First-principles data

O3SeZn [Pbca] was studied in rVV10, where its formation energy equals -1.18 eV/atom. As measured, O3SeZn (β) has a formation enthalpy of -652.7 kJ/mol (298 K, approximate, derived from dissolution enthalpy, acid solution calorimetry).